{"compound": "gaseous Hf(OEt)3", "system": "name: triethoxohafnium", "method": "B2GP-PLYP-D3(BJ)//ωB97X-D3(BJ)", "remark": "not checked against measurements", "vertical ionization energy [eV]": 6.05, "adiabatic ionization energy [eV]": 5.75, "vertical electron affinity [eV]": 0.32, "adiabatic electron affinity [eV]": 0.35, "anion vertical detachment energy [eV]": 0.41}